Simulation summary

Y<sub>2</sub>MoCrC<sub>3</sub> in Cm by r2SCAN meta-GGA => logarithmic derivative of the magnetic moment with respect to volume 7.54, hydrostatic bulk modulus 151 GPa
SrCaMnGaO<sub>5</sub> in C2 by r2SCAN+U => B/G 2.05, v<sub>l</sub> 6.74 km/s, sound velocity v<sub>T</sub> (shear mode) 3.67 km/s, Debye-averaged speed of sound 4.09 km/s, T<sub>Debye</sub> 521 K, minimum phonon thermal conductivity 1.4 W m⁻¹ K⁻¹